Simulation summary

When a (11-20) slab of hexagonal Ta4CN3 (space group P-6m2, no. 187) (5.9 Å film) is calculated with PBEsol (remark: doubtful), the near-Fermi-level density of states (DOS, window half-width ≈ 0.2 eV) is 0.561 states/eV per atom. When monoclinic Ni3Cu4 (space group C2/m, no. 12) is calculated with PBEsol, the minimum atomic pair distance r_min is 2.452 Å. We ran PET-OMat-S (machine-learned potential) on the point defect V_Ga× (site 3 of 4) in trigonal Ga9NAs8 (space group P31m, no. 157) (36-atom cell, from the pure elements) and found that its E_f is 2.86 eV. We ran MS-B86bl on the point defect C_N (next to 3 Al and 1 Mo) in trigonal MoAlN2 (space group P3m1, no. 156) (25% C) and found that its near-Fermi-level density of states (DOS, window half-width ≈ 0.4 eV) is 0.431 states/eV per atom. When the point defect N_O in cubic Ba2TiPbO6 (space group Fm-3m, no. 225) (1 in 18) is calculated with HSE06, the computed largest gap near EF is 0.844 eV, the computed energy separation between the highest filled and lowest empty states is 0.000 eV, the net spin magnetisation per cell is 1 μB and the largest atomic spin magnetic moment is 0.687 μB. We ran HSE12s on a (1 1 0) slab of orthorhombic cesium peroxide (space group Cmce, no. 64) (13.3 Å film) and found that its computed minimum vertical band gap is 2.044 eV. When monoclinic CuSn2GaO4 (space group C2/m, no. 12) is calculated with HSE06, the lattice parameter a is 11.91 Å, the lattice constant b is 3.239 Å, the cell parameter along the c axis is 6.142 Å, the crystallographic density Dx is 6.275 g/cm3, the avg. NN distance rNN is 1.957 Å and the cell angle beta (conventional cell) is 103.9 °. We ran r2SCAN+SOC on tetragonal CaPtGeSi2 (space group I4mm, no. 107) and found that its formation enthalpy is -0.64 eV per atom. When the point defect Al_Fe in orthorhombic MnFeGe (space group Pmmn, no. 59) (1 in 8) is calculated with r2SCAN+rVV10, the near-Fermi-level density of states (DOS, window half-width ≈ 0.4 eV) is 0.519 states/eV per atom, the degree of spin polarisation around EF is -26.41 %, the net spin magnetisation per cell is 41.05 μB and the largest atomic spin magnetic moment is 3.406 μB. When trigonal NbV2Sn2S10 (space group P-3m1, no. 164) is calculated with rVV10, the near-Fermi-level density of states (DOS, window half-width ≈ 0.4 eV) is 0.472 states/eV per atom, the degree of spin polarisation around EF is 60.78 % and the largest atomic spin magnetic moment is 1.136 μB. When the point defect Ir_Ge× in orthorhombic CuIrGeS4 (space group Imma, no. 74) (28-atom cell) is calculated with DD-r2SCANH (remark: doubtful), the net spin magnetisation per cell is 0.500 μB and the largest atomic spin magnetic moment is 0.039 μB. When tetragonal NbIr5Ga4 (space group P4/mmm, no. 123) is calculated with HSE06, the computed bandgap energy is 0.00 eV.